{"compound": "gaseous ZnCl(NMe2)", "system": "name: chloro(dimethylamido)zinc", "method": "G0W0@ωB97X-D3(BJ)//ωB97X-D3(BJ)", "remark": "not checked against measurements", "binding energy of occupied level 8 (counted from the highest, with levels of like energy grouped) [eV]": 15.5, "binding energy of occupied level 9 (counted from the highest, with levels of like energy grouped) [eV]": 15.9, "binding energy of occupied level 10 (counted from the highest, with levels of like energy grouped) [eV]": 17.7, "binding energy of occupied level 11 (counted from the highest, with levels of like energy grouped) [eV]": 17.9, "binding energy of occupied level 12 (counted from the highest, with levels of like energy grouped) [eV]": 20.4, "binding energy of occupied level 13 (counted from the highest, with levels of like energy grouped) [eV]": 23.0}